Computed values

Compound	Method	E$_B$ [eV]	Memory window (MW) [V]	log₁₀(t$_{ret}$/s)	log₁₀(t$_{erase}$/s)
threefold vacancy beside Y in HfO2, 4 nm on 3.5 nm of SiO2	VASP (PBEsol, Makov-Payne)	0.765	3.71	7.63	-1.47